{"compound": "NbWS₄", "space_group": "P6̄m2", "system": "in the NbWSe₄ lattice", "method": "rVV10", "electronic DOS in a window of about ±0.2 eV centered on the Fermi energy [states/eV per atom]": 0.520, "Voigt–Reuss–Hill shear modulus [GPa]": 19.06, "aggregate Young's modulus Y (VRH) [GPa]": 44.99, "elastic modulus C11 [GPa]": 137.0, "elastic modulus C12 [GPa]": 39.80, "elastic modulus C13 [GPa]": -3.55}
{"compound": "ordered In₀.₅Ga₀.₅N", "space_group": "P4/mmm", "method": "PBEsol+D3(BJ)", "remark": "doubtful", "electronic DOS in a window of about ±0.2 eV centered on the Fermi energy [states/eV per atom]": 0.098}
{"compound": "IrAl₃", "space_group": "R3̄m", "method": "LDA (VWN)", "electronic DOS in a window of about ±0.2 eV centered on the Fermi energy [states/eV per atom]": 0.398, "average Fermi velocity [10⁵ m/s]": 6.334}
{"compound": "bcc Fe", "space_group": "Im-3m", "system": "+3% biaxial strain in the (001) plane, other dimensions held", "method": "revTPSS", "electronic DOS in a window of about ±0.2 eV centered on the Fermi energy [states/eV per atom]": 0.997, "average Fermi velocity [10⁵ m/s]": 3.776, "spin polarization near the Fermi level [%]": 33.56, "highest spin magnetic moment among all atomic sites [μ_B]": 2.250, "total energy per atom referenced to zero strain [meV atom⁻¹]": 28.87, "average in-plane stress (tensile positive) [GPa]": 12.66, "lab value": "unstrained Fe (bcc, Im-3m): ordered moment 2.22 μB (for Fe, polarised neutron diffraction)"}
{"compound": "ordered Si₀.₅Ge₀.₅", "space_group": "P6₃/mmc", "method": "GFN1-xTB (tight binding)", "electronic DOS in a window of about ±0.2 eV centered on the Fermi energy [states/eV per atom]": 0.468, "average Fermi velocity [10⁵ m/s]": 6.437, "energy relative to the Pmm2 phase [meV atom⁻¹]": 373.2}
{"compound": "W₂C", "space_group": "P3̄m1", "system": "in the Ta₂C lattice", "method": "AM05", "electronic DOS in a window of about ±0.2 eV centered on the Fermi energy [states/eV per atom]": 0.543, "average Fermi velocity [10⁵ m/s]": 6.222}
{"compound": "Ti₂TaAl₃", "space_group": "P4/mmm", "method": "DFT (PBE)", "electronic DOS in a window of about ±0.2 eV centered on the Fermi energy [states/eV per atom]": 0.685}
{"compound": "SiC", "space_group": "P63/mmc", "method": "DFT (PBEsol)", "electronic DOS in a window of about ±0.2 eV centered on the Fermi energy [states/eV per atom]": 0.125, "energy relative to the R3m phase [meV atom⁻¹]": 707.7}
{"compound": "ordered Ge₀.₅Si₂Sn₀.₅C₂", "space_group": "P3m1", "system": "+2% (101̄0) biaxial strain, out-of-plane dimension fixed", "method": "DFT-LDA", "electronic DOS in a window of about ±0.2 eV centered on the Fermi energy [states/eV per atom]": 0.109}
{"compound": "W3GaN", "space_group": "Pm-3m", "method": "DFT (PBEsol)", "electronic DOS in a window of about ±0.2 eV centered on the Fermi energy [states/eV per atom]": 0.484}
{"compound": "KLaRu₂Se₆", "space_group": "P4/mmm", "method": "r2SCAN meta-GGA", "electronic DOS in a window of about ±0.2 eV centered on the Fermi energy [states/eV per atom]": 0.550, "spin polarization near the Fermi level [%]": -20.80, "highest spin magnetic moment among all atomic sites [μ_B]": 1.311}
{"compound": "Sr2N", "space_group": "R-3m", "method": "rev-vdW-DF2", "electronic DOS in a window of about ±0.2 eV centered on the Fermi energy [states/eV per atom]": 0.336, "average Fermi velocity [10⁵ m/s]": 4.522}
{"compound": "AuCuHg₂Si₂", "space_group": "F222", "method": "DFT (PBE)", "electronic DOS in a window of about ±0.2 eV centered on the Fermi energy [states/eV per atom]": 0.362}
{"compound": "Na₃Sb", "space_group": "Pmm2", "method": "AM05", "electronic DOS in a window of about ±0.2 eV centered on the Fermi energy [states/eV per atom]": 0.267, "average Fermi velocity [10⁵ m/s]": 6.498}
{"compound": "rock-salt TaC", "method": "DFT-LDA", "electronic DOS in a window of about ±0.2 eV centered on the Fermi energy [states/eV per atom]": 0.305, "average Fermi velocity [10⁵ m/s]": 9.843}
{"compound": "NbWS₂Te₂", "space_group": "P6̄m2", "system": "+0.75% shear, axes [112̄0] and [0001]", "method": "LAK", "electronic DOS in a window of about ±0.2 eV centered on the Fermi energy [states/eV per atom]": 0.784}
{"compound": "WAl", "space_group": "Cmmm", "method": "rev-vdW-DF2", "electronic DOS in a window of about ±0.2 eV centered on the Fermi energy [states/eV per atom]": 0.455}
{"compound": "PtFeCoNi", "space_group": "Pmm2", "system": "in the MnFeCoNi lattice", "method": "DFT (PBEsol)", "electronic DOS in a window of about ±0.2 eV centered on the Fermi energy [states/eV per atom]": 1.246, "average Fermi velocity [10⁵ m/s]": 2.666, "spin polarization near the Fermi level [%]": -22.23, "highest spin magnetic moment among all atomic sites [μ_B]": 2.304, "intraband plasma frequency ω_p (isotropic average) [eV]": 6.180, "direction-averaged ρλ [10⁻¹⁶ Ω m²]": 5.540}
{"compound": "FeSi-type PtAl", "system": "at 8 GPa", "method": "r2SCAN meta-GGA", "remark": "doubtful", "electronic DOS in a window of about ±0.2 eV centered on the Fermi energy [states/eV per atom]": 0.143}
{"compound": "Ag₄PdNiSn₂", "space_group": "Pm", "system": "-1% equibiaxial strain in (001)", "method": "PBE+rVV10L", "electronic DOS in a window of about ±0.2 eV centered on the Fermi energy [states/eV per atom]": 0.406}
{"compound": "ε-FeSi-type NiSi", "system": "under uniaxial strain of -4.5% in the [111] direction", "method": "DFT (PBE)", "remark": "doubtful: the k-mesh, or the interpolation on it, may be too coarse", "electronic DOS in a window of about ±0.2 eV centered on the Fermi energy [states/eV per atom]": 0.347}
{"compound": "L12 LuAl₃", "system": "in the LuGa₃ lattice", "method": "r2SCAN meta-GGA", "electronic DOS in a window of about ±0.2 eV centered on the Fermi energy [states/eV per atom]": 0.298, "Voigt–Reuss–Hill shear modulus [GPa]": 73.83, "aggregate Young's modulus Y (VRH) [GPa]": 172.5, "elastic modulus C11 [GPa]": 181.6, "elastic modulus C12 [GPa]": 39.11, "elastic modulus C44 [GPa]": 75.60}
{"compound": "Cs₂TaCl₆", "space_group": "Fm3̄m", "method": "DFT (PBEsol)", "electronic DOS in a window of about ±0.2 eV centered on the Fermi energy [states/eV per atom]": 0.909}
{"compound": "VWS₂Se₂", "space_group": "P6̄m2", "method": "DFT-LDA", "electronic DOS in a window of about ±0.2 eV centered on the Fermi energy [states/eV per atom]": 0.528, "highest spin magnetic moment among all atomic sites [μ_B]": 0.004}